Computed values

ordered Cd0.5Zn0.5O (R-3m, no. 166) was studied in WC (remark: doubtful), where its near-Fermi-level density of states (DOS, window half-width ≈ 0.2 eV) equals 0.018 states/eV per atom.
Ni2PdIn3 (Cmmm) (+3% biaxial strain in the (001) plane) was studied in CHGNet 0.3.0 (machine-learned potential), where its average volume per atom equals 19.2 Å3/atom.
Mo5WC6 (Amm2, no. 38) (uniaxially strained by -1.5% along [001]) was studied in TPSS, where its near-Fermi-level density of states (DOS, window half-width ≈ 0.4 eV) equals 0.208 states/eV per atom, its energy difference ΔE with respect to the unstrained lattice equals 4.124 meV/atom and its uniaxial stress (tension positive) equals -8.545 GPa.
Within DFT-r2SCAN, TiZr2HfO8 (P2/m, no. 10) (+1% isotropic strain within the (001) plane) is found to have an average volume per atom of 12.3 Å3/atom.